Simulation summary

WO3 (P-421m, #113) (+2.4% (001) biaxial strain) was studied in r²SCAN, where its effective mass of electrons equals 0.48 mₑ. As measured, unstrained WO3 (P21/c) has an electron mass of 0.9 m_e (298 K, approximate value). Within optB88-vdW, SrPbF4 (R-3m, #166) is found to have an effective mass of electrons of 0.60 mₑ.